Simulation summary

Ni5Rh6Ga (Immm) by DFT (r2SCAN) → mean Bader basin volume (Ni) 10.5 Å³, mean Bader basin volume (Rh) 14.7 Å³, mean Bader basin volume (Ga) 10.8 Å³
CrTi4C5 (R-3m) by DFT (r2SCAN) → mean Bader basin volume (Ti) 7.7 Å³, mean Bader basin volume (Cr) 7.9 Å³, mean Bader basin volume (C) 11.9 Å³
Co4BaB4 (P42/n) by DFT (r2SCAN) → mean Bader basin volume (Ba) 20.3 Å³, mean Bader basin volume (Co) 10.7 Å³, mean Bader basin volume (B) 9.1 Å³
PtAg3Au4 (I4/mmm) by DFT (r2SCAN) → mean Bader basin volume (Pt) 17.9 Å³, mean Bader basin volume (Ag) 15.3 Å³, mean Bader basin volume (Au) 18.2 Å³
Sr6IrAu3 (P21/c) by DFT (r2SCAN) → mean Bader basin volume (Sr) 24.1 Å³, mean Bader basin volume (Ir) 49.0 Å³, mean Bader basin volume (Au) 50.3 Å³
IrLa3 (Pnma) by DFT (r2SCAN) → mean Bader basin volume (La) 31.1 Å³, mean Bader basin volume (Ir) 33.9 Å³
MnNiPd14 (P4/mmm) by DFT (r2SCAN) → mean Bader basin volume (Mn) 10.5 Å³, mean Bader basin volume (Ni) 11.2 Å³, mean Bader basin volume (Pd) 15.2 Å³
C10H4I2 (P21/c) by r2SCAN+rVV10 → mean Bader basin volume (C) 12.9 Å³, mean Bader basin volume (H) 7.1 Å³, mean Bader basin volume (I) 42.0 Å³
Al6Rh5 (Immm) by DFT (r2SCAN) → mean Bader basin volume (Rh) 23.8 Å³, mean Bader basin volume (Al) 5.9 Å³
V2GeN (P63/mmc) by DFT (r2SCAN) → mean Bader basin volume (V) 9.2 Å³, mean Bader basin volume (Ge) 19.0 Å³, mean Bader basin volume (N) 10.1 Å³
BaSeCl (Immm) by r2SCAN+rVV10 → mean Bader basin volume (Ba) 26.6 Å³, mean Bader basin volume (Se) 38.7 Å³, mean Bader basin volume (Cl) 34.4 Å³
Ga12AgY4 (Im-3m) by DFT (r2SCAN) → mean Bader basin volume (Y) 15.9 Å³, mean Bader basin volume (Ag) 21.2 Å³, mean Bader basin volume (Ga) 19.8 Å³
Ca2(PO4)Cl (Pbcm) by DFT (r2SCAN) → mean Bader basin volume (Ca) 12.1 Å³, mean Bader basin volume (P) 2.7 Å³, mean Bader basin volume (O) 15.1 Å³, mean Bader basin volume (Cl) 29.0 Å³
Al5Ni5La2 (Pm) by DFT (r2SCAN) → mean Bader basin volume (La) 20.6 Å³, mean Bader basin volume (Ni) 19.3 Å³, mean Bader basin volume (Al) 11.4 Å³
CuNi2Sc2 (Immm) by DFT (r2SCAN) → mean Bader basin volume (Sc) 11.3 Å³, mean Bader basin volume (Ni) 18.1 Å³, mean Bader basin volume (Cu) 17.2 Å³
ZrMn12 (C2) by DFT (r2SCAN) → mean Bader basin volume (Zr) 16.2 Å³, mean Bader basin volume (Mn) 14.9 Å³